Calculated properties

[GGA-PBE] trigonal Mg3SiGe2N6 (P31m, No. 157): V/N = 12.1 A^3/atom
[PET-OMat-S (machine-learned potential)] rhombohedral ordered CdS0.5Se0.5 (R-3m, No. 166): V/N = 22.3 A^3/atom